Calculated properties

* CaIrSb2 [P4/nmm]: r2SCAN intraband plasma frequency 4.84 eV, root-mean-square Fermi velocity 7.73 ×10⁵ m/s, product of resistivity and mean free path 18.4 ×10⁻¹⁶ Ω m², lowest free-carrier plasma energy 2.22 eV, Drude plasma energy (maximum over directions) 5.71 eV, ρλ product along the best axis 13.9 ×10⁻¹⁶ Ω m²